r2SCAN+rVV10//rev-vdW-DF2 predicts that Rh(211) with adsorbed CCHCO (remark: the same calculation in rev-vdW-DF2 missed its lab check; the slab's lower magnetic state isn't used) has a formation energy relative to CH4(g), H2O(g) and H2(g) of 3.47 eV.
RPBE//rev-vdW-DF2 predicts that Ru(0001) with adsorbed CH3CH2C(O)CHCHCHC (remark: the same calculation in rev-vdW-DF2 missed its lab check) has a formation energy relative to CH4(g), H2O(g) and H2(g) of 8.06 eV.